DFT results

| crystal | symmetry | method | D_calc [g/cm3] | decomposition energy (negative if stable) [meV/atom] | cohesion energy [eV per atom] | D(EF) [per eV per atom] |
|---|---|---|---|---|---|---|
| La₅Pb₄ | Pnma | r²SCAN+rVV10 | 8.24 | 1 | 4.56 | 0.35 |